Calculated properties

Task: estimate the HSE03 result for Fe1 Ni3 Pt1 (space group Imm2) (on the lattice of FeCoNi3).
Answer: D(E) averaged from about 0.2 eV below to about 0.2 eV above E_F 0.445 states/eV per atom, degree of spin polarisation around E_F -48.00 % and largest on-site spin moment 3.248 μ_B